Computed values

transition-state theory on rev-vdW-DF2//r²SCAN+rVV10 (no better than guessing on published processes) gives the initial uptake of bis(ethylcyclopentadienyl)ruthenium with no inhibitor on bare Ru(10-10) versus methylated amorphous SiO2 (a model of SiOCH), with 2.8 Si-CH3 and 1.4 OH per nm² (precursor at 10 Pa) (remark: this method missed its lab check on sticking probabilities; first steps on ideal surfaces, not a film's selectivity; one patch of a glass that a learned potential made; the slab may have a lower form; this approach missed its lab check on selectivity; uptake on Ru(10-10) may be too high; uptake on SiOCH may be too high) a log10 of the uptake rate on Ru(10-10) over that on SiOCH (250 °C) of 17.8 and a log10 of the uptake rate on Ru(10-10) over that on SiOCH (350 °C) of 15.0.